First-principles data

DFT-r2SCAN gives the (11-20) facet of hexagonal AlNTaTi [P-6m2] (6.0 Å thick film) a surface formation energy of 2.39 J/m².
DFT-PBEsol gives the (100) facet of tetragonal AsCs2F5 [I4mm] (9.9 Å thick film) a surface formation energy of 0.16 J/m².
MACE-MPA-0 (machine-learned potential) gives the (110) facet of tetragonal Mg4Sr [I4/m] (10.2 Å thick film) a surface formation energy of 0.59 J/m².
PET-MAD-S 1.6 (machine-learned potential) gives the (100) surface of La6Ag5Al [Cmmm] (7.9 Å film) a surface formation energy of 0.84 J/m².
N12 gives the (010) facet of monoclinic GeNiV [P2_1/m] (12.1 Å thick film) (remark: doubtful: it includes the strain energy of another functional's geometry) a surface formation energy of 2.25 J/m².
DFT-HSE06 predicts that the (110) facet of cubic mercury difluoride (9.8 Å thick film) has a surface formation energy of 0.41 J/m².
MACE-MPA-0 (machine-learned potential) predicts that the (110) facet of tetragonal CoMoTa2 [P4/mmm] (4.5 Å thick film) has a surface formation energy of 2.29 J/m².
DFT-HSE06 predicts that the (110) surface of Co4Ga3Al [P4/mmm] (10.0 Å film) (remark: doubtful: it includes the strain energy of another functional's geometry) has a surface formation energy of 1.92 J/m².
PET-OMAD-S (machine-learned potential) predicts that the (11-20) facet of trigonal C2GeSi5 [P3m1] (5.0 Å thick film) has a surface formation energy of 0.92 J/m².
DFT-PBEsol predicts that the (100) facet of tetragonal Cu4Ni4Pt [I4/mmm] (15.2 Å thick film) has a surface formation energy of 2.39 J/m².
DFT-HSE06 gives the (010) facet of monoclinic Bi3O6Sc [P2_1/c] (6.2 Å thick film) a surface formation energy of 0.43 J/m².
MACE-MPA-0 (machine-learned potential) gives the (11-20) facet of rhombohedral Hf2NZn [R-3m] (6.4 Å thick film) a surface formation energy of 1.74 J/m².
DFT-r2SCAN predicts that the (101) facet of tetragonal GaRu3Ti2 [P4/mmm] (11.5 Å thick film) has a surface formation energy of 2.89 J/m².
DFT-r2SCAN predicts that the (110) facet of tetragonal C2CrNb2W [P4mm] (8.9 Å thick film) has a surface formation energy of 2.32 J/m².
DFT-PBEsol predicts that the (101) facet of tetragonal AlPd2Y3 [P4/mmm] (9.9 Å thick film) has a surface formation energy of 1.52 J/m².
DFT-PBEsol predicts that the (010) surface of CsRbIn2O2 [Cm] (5.3 Å film) (remark: doubtful: the cells may differ in a second way, such as a distortion that only some of them made, so their differences needn't come from the stated change) has a surface formation energy of 0.31 J/m².
DFT-PBEsol predicts that the (110) facet of tetragonal CuTe4Y5 [I4/m] (6.7 Å thick film) has a surface formation energy of 0.66 J/m².
rMS-RPBEl predicts that the (11-20) facet of rhombohedral Al4CuNi2 [R-3m] (6.1 Å thick film) (remark: doubtful: it includes the strain energy of another functional's geometry) has a surface formation energy of 1.55 J/m².
DFT-r2SCAN predicts that the (10-10) facet of rhombohedral BaInRh2 [R-3m] (4.0 Å thick film) has a surface formation energy of 1.03 J/m².
PET-MAD-S 1.6 (machine-learned potential) predicts that the (110) facet of cubic AgInPtSc [F-43m] (11.6 Å thick film) has a surface formation energy of 1.12 J/m².
vdW-DF2 gives the (010) surface of HfTiGe4 [Amm2] (5.6 Å film) (remark: doubtful: it includes the strain energy of another functional's geometry) a surface formation energy of 1.09 J/m².
CHGNet 0.3.0 (machine-learned potential) predicts that the (100) facet of tetragonal FeNi [P4/nmm] (7.3 Å thick film) has a surface formation energy of 1.72 J/m².
DFT-HSE06 predicts that the (001) facet of orthorhombic Ge2Hf2NbTa [Immm] (14.7 Å thick film) (remark: doubtful: it includes the strain energy of another functional's geometry) has a surface formation energy of 1.95 J/m².
DFT-HSE06 gives the (10-10) surface of Pd6Sn2Si [P-62m] (6.0 Å film) (remark: doubtful: it includes the strain energy of another functional's geometry) a surface formation energy of 1.29 J/m².